According to r2SCAN, the (001) surface of BaSi(PO4)2 (C2/m) (ending in half a plane of Ba over O) has an outer atoms move out from slab middle (Ba) of -0.35 Å.